WReC2 (space group P-6m2) was studied in r2SCAN, where its crystal density equals 16.07 g cm⁻³, its E_hull (compound itself excluded from the hull) equals 118 meV atom⁻¹, its E_coh equals 7.69 eV per atom and its DOS at the Fermi level equals 0.31 per eV per atom.